bare wurtzite ZnO(10-10), ordered monolayer of the carboxylic acid C11H5F17O2 (R-COOH → RCOO* + H*, R = 1H,1H,2H,2H-perfluorodecyl, H* on a surface anion), 1.99 molecules per nm², 1 per cell by r²SCAN+rVV10 on rev-vdW-DF2 geometries (remark: not checked against measurements) => grafting energy per molecule from the vapour onto the ungrafted surface (favourable when negative) -3.39 eV
unfunctionalized AlN(10-10), ordered monolayer of the carboxylic acid C3H6O2 (R-COOH → RCOO* + H*, R = ethyl, H* on a surface anion), 4.32 molecules/nm², 2 per cell by r²SCAN+rVV10 on rev-vdW-DF2 geometries (remark: not checked against measurements) => grafting energy per molecule from the vapour onto the ungrafted surface (favourable when negative) -4.37 eV
bare Nb(110), ordered monolayer of the phosphonic acid C4H11O3P (R-PO(OH)2 → RPO3H* + ½ H2, R = butyl), 4.34 molecules per nm², 1 per cell by r²SCAN+rVV10 on rev-vdW-DF2 geometries (remark: not checked against measurements) => grafting energy per molecule from the vapour onto the ungrafted surface (favourable when negative) -3.60 eV, φ (uncoated substrate) 4.68 eV
bare α-Al2O3(1-102), ordered monolayer of the carboxylic acid C11H5F17O2 (R-COOH → RCOO* + H*, R = 1H,1H,2H,2H-perfluorodecyl, H* on a surface anion), 2.05 molecules per nm², 1 per cell by r²SCAN+rVV10 on rev-vdW-DF2 geometries (remark: not checked against measurements) => grafting energy per molecule from the vapour onto the ungrafted surface (favourable when negative) -4.15 eV
bare Cu(110), ordered monolayer of the phosphonic acid C4H11O3P (R-PO(OH)2 → RPO3H* + ½ H2, R = butyl), 3.72 molecules per nm², 1 per cell by rev-vdW-DF2 (remark: not checked against measurements; a thicker slab binds a little more weakly) => grafting energy per molecule from the vapour onto the ungrafted surface (favourable when negative) -2.20 eV, area-normalized reaction energy with respect to the uncoated substrate and the vapor (negative values favorable) -8.2 eV/nm²
bare tetragonal SrTiO3(001), TiO2-ended, ordered monolayer of the sulfonic acid C18H38O3S (R-SO3H → RSO3* + H*, R = octadecyl, H* on a surface anion), 2.2 molecules/nm², 2 per cell by r²SCAN+rVV10 on rev-vdW-DF2 geometries (remark: not checked against measurements) => grafting energy per molecule from the vapour onto the ungrafted surface (favourable when negative) -4.26 eV
pristine (111) facet of Ni, ordered monolayer of the thiol C6H6S (R-SH → RS* + ½ H2, R = phenyl), 3.21 molecules/nm², 1 per cell by optB88-vdW on rev-vdW-DF2 geometries (remark: not checked against measurements; a ring has leant over, and binds through its carbons) => grafting energy per molecule from the vapour onto the ungrafted surface (favourable when negative) -1.95 eV
unfunctionalized RuAl(110), ordered monolayer of the carboxylic acid C13H10O2 (R-COOH → RCOO* + ½ H2, R = biphenyl-4-yl), 3.99 molecules/nm², 2 per cell by BEEF-vdW on rev-vdW-DF2 geometries (remark: not checked against measurements; r2SCAN+rVV10's magnetism here may be an artefact) => grafting energy per molecule from the vapour onto the ungrafted surface (favourable when negative) -1.65 eV, φ (uncoated substrate) 4.91 eV
adsorbate-free θ-phase TaN(0001) with Ta as the top layer, ordered monolayer of the amine C12H27N (R-NH2 → RNH2*, R = dodecyl), 4.48 molecules/nm², 1 per cell by optB88-vdW on rev-vdW-DF2 geometries (remark: not checked against measurements; the uncoated surface has a lower, rebuilt form) => grafting energy per molecule from the vapour onto the ungrafted surface (favourable when negative) -2.45 eV
unpassivated (110) face of rutile-structured SnO2, ordered monolayer of the carboxylic acid C7HF5O2 (R-COOH → RCOO* + H*, R = pentafluorophenyl, H* on a surface anion), 2.33 molecules/nm², 1 per cell by rev-vdW-DF2 (remark: not checked against measurements; sensitive to the slab's thickness) => grafting energy per molecule from the vapour onto the ungrafted surface (favourable when negative) -2.76 eV, area-normalized reaction energy with respect to the uncoated substrate and the vapor (negative values favorable) -6.4 eV/nm²
bare ZrN(100), ordered monolayer of the phosphonic acid C12H27O3P (R-PO(OH)2 → RPO3H* + ½ H2, R = dodecyl), 3.18 molecules per nm², 1 per cell by r²SCAN+rVV10 on rev-vdW-DF2 geometries (remark: not checked against measurements) => grafting energy per molecule from the vapour onto the ungrafted surface (favourable when negative) -5.07 eV, φ (uncoated substrate) 2.28 eV
bare Al(111), ordered monolayer of the carboxylic acid C11H5F17O2 (R-COOH → RCOO* + ½ H2, R = 1H,1H,2H,2H-perfluorodecyl), 3.63 molecules per nm², 1 per cell by optB88-vdW on rev-vdW-DF2 geometries (remark: not checked against measurements; a thicker slab binds a little more weakly) => grafting energy per molecule from the vapour onto the ungrafted surface (favourable when negative) -3.06 eV
unfunctionalized MgO(100), ordered monolayer of the amine C8H19N (R-NH2 → RNH2*, R = octyl), 3.79 molecules/nm², 1 per cell by r²SCAN+rVV10 on rev-vdW-DF2 geometries (remark: not checked against measurements) => grafting energy per molecule from the vapour onto the ungrafted surface (favourable when negative) -1.28 eV
pristine (111) facet of Rh, ordered monolayer of the phosphonic acid C18H39O3P (R-PO(OH)2 → RPO3H* + ½ H2, R = octadecyl), 3.22 molecules/nm², 1 per cell by optB88-vdW on rev-vdW-DF2 geometries (remark: not checked against measurements) => grafting energy per molecule from the vapour onto the ungrafted surface (favourable when negative) -3.51 eV
unfunctionalized RuO2(110), ordered monolayer of the amine C12H27N (R-NH2 → RNH2*, R = dodecyl), 3.4 molecules/nm², 2 per cell by optB88-vdW on rev-vdW-DF2 geometries (remark: not checked against measurements; r2SCAN+rVV10's magnetism here may be an artefact; without spin, though the layer may be magnetic) => grafting energy per molecule from the vapour onto the ungrafted surface (favourable when negative) -3.30 eV
pristine (110) facet of Ta, ordered monolayer of the amine C4H11N (R-NH2 → RNH2*, R = butyl), 5.21 molecules/nm², 2 per cell by BEEF-vdW on rev-vdW-DF2 geometries (remark: not checked against measurements) => grafting energy per molecule from the vapour onto the ungrafted surface (favourable when negative) -0.83 eV, φ (uncoated substrate) 5.01 eV